DFT results

When a two-atom system of uncharged Zr and Rh in free space (stationary Zr atom bombarded by Rh at the stated lab energy, classical treatment, repulsive wall only, lowest state found) is calculated with scalar-relativistic r2SCAN (remark: not checked against measurements), the nuclear stopping power per unit atomic number density at 213 eV is 468 eV Å², the nuclear stopping power per unit atomic number density at 638 eV is 949 eV Å², the nuclear stopping power per unit atomic number density at 2128 eV is 1860 eV Å² and the nuclear stopping power per unit atomic number density at 6384 eV is 2950 eV Å².

When a two-atom system of uncharged Cr and Te in free space (stationary Cr atom bombarded by Te at the stated lab energy, classical treatment, repulsive wall only, lowest state found) is calculated with scalar-relativistic r2SCAN (remark: not checked against measurements), the nuclear stopping power per unit atomic number density at 345 eV is 659 eV Å², the nuclear stopping power per unit atomic number density at 1036 eV is 1220 eV Å², the nuclear stopping power per unit atomic number density at 3454 eV is 2100 eV Å² and the nuclear stopping power per unit atomic number density at 10362 eV is 3290 eV Å².

We ran scalar-relativistic r2SCAN on a two-atom system of uncharged Sr and Y in free space (stationary Y atom bombarded by Sr at the stated lab energy, classical treatment, repulsive wall only, lowest state found) (remark: not checked against measurements) and found that its nuclear stopping power per unit atomic number density at 199 eV is 513 eV Å², its nuclear stopping power per unit atomic number density at 596 eV is 933 eV Å², its nuclear stopping power per unit atomic number density at 1986 eV is 1610 eV Å² and its nuclear stopping power per unit atomic number density at 5957 eV is 2500 eV Å².

When a two-atom system of uncharged Mn and Re in free space (stationary Mn atom bombarded by Re at the stated lab energy, classical treatment, repulsive wall only, lowest state found) is calculated with scalar-relativistic r2SCAN (remark: not checked against measurements), the nuclear stopping power per unit atomic number density at 439 eV is 596 eV Å², the nuclear stopping power per unit atomic number density at 1317 eV is 1200 eV Å², the nuclear stopping power per unit atomic number density at 4389 eV is 2360 eV Å² and the nuclear stopping power per unit atomic number density at 13168 eV is 3930 eV Å².

When a two-atom system of uncharged Be and Se in free space (stationary Se atom bombarded by Be at the stated lab energy, classical treatment, repulsive wall only, lowest state found) is calculated with scalar-relativistic r2SCAN (remark: not checked against measurements), the nuclear stopping power per unit atomic number density at 111 eV is 41.7 eV Å², the nuclear stopping power per unit atomic number density at 334 eV is 64.8 eV Å², the nuclear stopping power per unit atomic number density at 1114 eV is 93.5 eV Å² and the nuclear stopping power per unit atomic number density at 3342 eV is 107 eV Å².

When a two-atom system of uncharged F and Pb in free space (stationary F atom bombarded by Pb at the stated lab energy, classical treatment, repulsive wall only, lowest state found) is calculated with scalar-relativistic r2SCAN (remark: not checked against measurements), the nuclear stopping power per unit atomic number density at 1191 eV is 644 eV Å², the nuclear stopping power per unit atomic number density at 3572 eV is 1180 eV Å², the nuclear stopping power per unit atomic number density at 11906 eV is 2010 eV Å² and the nuclear stopping power per unit atomic number density at 35719 eV is 2940 eV Å².

When a two-atom system of uncharged Ga and W in free space (stationary Ga atom bombarded by W at the stated lab energy, classical treatment, repulsive wall only, lowest state found) is calculated with scalar-relativistic r2SCAN (remark: not checked against measurements), the nuclear stopping power per unit atomic number density at 364 eV is 651 eV Å², the nuclear stopping power per unit atomic number density at 1091 eV is 1250 eV Å², the nuclear stopping power per unit atomic number density at 3637 eV is 2370 eV Å² and the nuclear stopping power per unit atomic number density at 10910 eV is 4020 eV Å².

We ran scalar-relativistic r2SCAN on a two-atom system of uncharged Li and Os in free space (stationary Os atom bombarded by Li at the stated lab energy, classical treatment, repulsive wall only, lowest state found) (remark: not checked against measurements) and found that its nuclear stopping power per unit atomic number density at 104 eV is 14.5 eV Å², its nuclear stopping power per unit atomic number density at 311 eV is 24.1 eV Å², its nuclear stopping power per unit atomic number density at 1036 eV is 36.8 eV Å² and its nuclear stopping power per unit atomic number density at 3109 eV is 46.9 eV Å².